Calculated properties

cubic Ba2GaNbO6 (barium gallium niobium oxide) (space group Fm-3m, No. 225) by DFT-HSE06 => calculated minimum vertical band gap 4.845 eV
rhombohedral Be2Zn3Se4Te (space group R3m, No. 160), biaxially strained by -2% in the (11-20) plane by DFT-r2SCAN => calculated minimum vertical band gap 2.113 eV
NaTaN2 (space group R-3m), at 5 GPa by DFT (LDA) => calculated minimum vertical band gap 1.839 eV
CsRbSn2F6 (space group Amm2) by DFT-HSE06 => calculated minimum vertical band gap 3.882 eV